We ran r²SCAN+rVV10 on an adsorbed Ge monomer on Ru(0001) with a complete H adlayer occupying the threefold fcc sites and found that its shortest distance to an Ru atom at the most stable adsorption site is 2.50 Å, its adatom height at the lowest-energy site, relative to the outermost atom of the clean surface is 1.01 Å, its net Bader charge at the lowest-energy adsorption site is 0.35 e and its magnitude of the adatom's Hirshfeld magnetic moment (spin only) at the lowest-energy site is 0.00 μ_B.
We ran DFT-PBEsol on an isolated Cu adatom on one Ru layer pseudomorphic with Pt(111) (remark: the added element's arrangement is assumed) and found that its adatom–Ru bond length (shortest) at the lowest-barrier diffusion transition state is 2.39 Å, its vertical distance above the clean surface's outermost atom at the saddle of the minimum-barrier hop is 1.80 Å, its Bader charge at the transition state for the most favourable hop is 0.07 e and its adatom local spin magnetic moment, magnitude, by Hirshfeld analysis at the saddle of the minimum-barrier hop is 0.00 μ_B.